DFT (PBEsol) predicts that delafossite copper gallium oxide (space group R-3m) (-0.75% [11-20] uniaxial strain) (remark: doubtful) has a hole mass (harmonic mean over directions) of 1.004 m_e.

r2SCAN+D3(BJ) gives SO3 (space group Ama2) (remark: doubtful) a hole mass (harmonic mean over directions) of 3.072 m_e.

WC predicts that palmierite-type Nb₂Ba₃O₈ (space group R-3m) (remark: doubtful) has a hole mass (harmonic mean over directions) of 1.848 m_e.

r2SCAN+SOC gives AcLi₃As₂ (space group P-3m1) a hole mass (harmonic mean over directions) of 0.335 m_e.

DFT (PBEsol) predicts that VAg₂PO₆ (space group C2/m) (remark: doubtful) has a hole mass (harmonic mean over directions) of 2.832 m_e.

mBJ gives hexagonal diamond silicon (space group P6₃/mmc) (shear strain of +0.75% between the [0001] and [1-100] directions) a hole mass (harmonic mean over directions) of 0.305 m_e. Measurements on unstrained Si (Fd-3m) find a hole mass of 0.52 m_e.

TASK gives Au₂CO₃ (space group P2₁/m) a hole mass (harmonic mean over directions) of 1.510 m_e.

SCAN+rVV10 gives Zr2N2O (space group I4/mmm) (remark: doubtful) a hole mass (harmonic mean over directions) of 0.749 m_e.

DFT (PBEsol) gives LaLuO₃ (lanthanum lutetium oxide) (space group P3m1) (-0.75% [11-20] uniaxial strain) (remark: doubtful) a hole mass (harmonic mean over directions) of 1.148 m_e.

DFT (PBEsol) predicts that Al₂YLaO₆ (space group Imm2) (6 GPa) (remark: doubtful) has a hole mass (harmonic mean over directions) of 1.020 m_e.

LDA (VWN) gives zinc-blende CdS (space group F-43m) a hole mass (harmonic mean over directions) of 0.235 m_e. Measurements on CdS (phase not stated) find a hole mass of 0.8 m_e (weighted average).

DFT (r2SCAN) gives ZnUBa₂O₆ (space group Fm-3m) (remark: doubtful) a hole mass (harmonic mean over directions) of 1.362 m_e.

TASK predicts that RbCsO₂ (space group C2) (C2 ordering, 62% unlike pairs) has a hole mass (harmonic mean over directions) of 5.048 m_e.

WC gives SnGeSi₄N₈ (space group Pm) a hole mass (harmonic mean over directions) of 1.273 m_e.

DFT (r2SCAN) predicts that C₆H₁₄O₅ (space group C2) (3 GPa) has a hole mass (harmonic mean over directions) of 1.974 m_e.

GLLB-SC gives BeZn3Se4 (space group P-43m) (+3% uniaxial strain along [001]) a hole mass (harmonic mean over directions) of 0.361 m_e.

r2SCAN+rVV10 gives Mo₂O₂ICl₇ (space group P1) (+1.5% (100) biaxial strain, out-of-plane dimension fixed) (remark: doubtful) a hole mass (harmonic mean over directions) of 3.691 m_e.

DFT (PBEsol) gives WGeO₄ (space group Pnna) (+2% (001) biaxial strain, out-of-plane dimension fixed) (remark: doubtful) a hole mass (harmonic mean over directions) of 2.864 m_e.

mBEEF gives AgScSe₂ (space group P-3m1) (under biaxial strain of +0.75% in the (10-10) plane) a hole mass (harmonic mean over directions) of 0.311 m_e, an energy relative to the unstrained cell of -0.402 meV/atom and a mean in-plane stress, positive in tension of -0.107 GPa.

MS2 gives CSe₂ (carbon diselenide) (space group P4₂/mnm) (1.5 GPa) (remark: doubtful) a hole mass (harmonic mean over directions) of 0.659 m_e.

DFT (LDA) predicts that C10H4Cl2N4S4 (space group P21/c) has a hole mass (harmonic mean over directions) of 0.941 m_e.

hybrid DFT (HSE06) predicts that K₂SI₃Br₃ (space group Fmm2) (remark: doubtful) has a hole mass (harmonic mean over directions) of 0.827 m_e.

DFT (r2SCAN) predicts that PbTa2O6 (space group P-31m) has a hole mass (harmonic mean over directions) of 0.660 m_e.

DFT (PBEsol) predicts that Ir₂Cd₂RbKCl₁₂ (space group C2) (+2% [100] uniaxial strain) (remark: doubtful) has a hole mass (harmonic mean over directions) of 2.880 m_e.